Simulation summary

DFT (r2SCAN) run on hafnium metal (Hf) in P6₃/mmc, vacancy-assisted W migration, on Hf's site, paired with a vacancy of Hf finished: magnetic moment of W in the lowest-energy state = 0.0 Bohr magnetons, relaxation volume in the lowest-energy state = -15.9 Å^3, shortest W–Hf interatomic distance in the most stable configuration = 2.92 Å
DFT (PBEsol) run on copper (Cu) in Fm3̄m, W solute atom at the (111) surface, unreconstructed, with the B step (close-packed, with a triangular microfacet), on the vicinal (332) surface with terraces 11.7 Å wide, one W per 7.6 Å of step, with W attached to the step as an adatom finished: W site moment, m(W) = 1.2 Bohr magnetons
RPBE on rescaled PBEsol geometries run on molybdenum (Mo) in Im3̄m, W solute atom at the (110) surface, unreconstructed, with the step along [1-11], on the vicinal (5 4 -1) surface with terraces 11.5 Å wide, one W per 8.1 Å of step, with W in place of a top-layer Mo atom in the terrace's middle finished: W site moment, m(W) = 0.0 Bohr magnetons
DFT (r2SCAN) run on Ta2AlC in P63/mmc, W on Al's site finished: W site moment, m(W) = 0.0 Bohr magnetons, relaxation volume = 2.7 Å^3, shortest W-Ta interatomic distance = 2.86 Å, shortest W-Al interatomic distance = 3.00 Å
DFT (r2SCAN) run on titanium (Ti) in P6₃/mmc, vacancy-assisted W migration, on Ti's site, paired with a vacancy of Ti finished: magnetic moment of W at the transition state = 0.0 Bohr magnetons, saddle-point relaxation volume = -11.1 Å^3, d_min(W-Ti) at the TS = 2.51 Å
DFT (r2SCAN) run on nickel monoaluminide (NiAl) in Pm3̄m, vacancy-assisted W migration, on Ni's site, paired with a vacancy of Ni finished: magnetic moment of W at the transition state = 0.0 Bohr magnetons, saddle-point relaxation volume = 12.3 Å^3, d_min(W-Al) at the TS = 2.53 Å, d_min(W-Ni) at the TS = 2.81 Å